Simulation summary

[HSE] Ti3SbO2 [P-3m1]: lowest Γ-point phonon frequency excluding acoustic modes (imaginary reported as negative) = 39.17 cm⁻¹
[GGA-PBEsol] CrPbF6 [#87]: lowest Γ-point phonon frequency excluding acoustic modes (imaginary reported as negative) = -32.24 cm⁻¹